{"compound": "Pd2Au2Zn7", "space_group": "C2/m", "method": "r2SCAN meta-GGA", "partial DOS of Pd 4d states at EF per eV and Pd atom": 0.14, "partial DOS of Au 5d states at EF per eV and Au atom": 0.058, "partial DOS of Zn 3d states at EF per eV and Zn atom": 0.005}
{"compound": "C14 MgZn2", "method": "r2SCAN meta-GGA", "imaginary part of the interband dielectric function at 3 eV": 11, "imaginary part of the interband dielectric function at 5 eV": 2.0}
{"compound": "BiCuO2", "space_group": "C2/m, No. 12", "method": "r2SCAN with spin–orbit coupling", "electronic band gap at the r2SCAN+SOC level [eV]": 0.97}
{"compound": "CaLaCu2O5", "space_group": "P4/mmm, No. 123", "method": "r2SCAN meta-GGA", "plasma frequency ωp [eV]": 1.13, "RMS Fermi velocity [×10⁵ m/s]": 2.80, "λ × ρ0 [×10⁻¹⁶ Ω m²]": 112, "lowest free-carrier plasma energy [eV]": 0.78, "ωp,max [eV]": 1.26, "resistivity × MFP along the best axis [×10⁻¹⁶ Ω m²]": 86.5}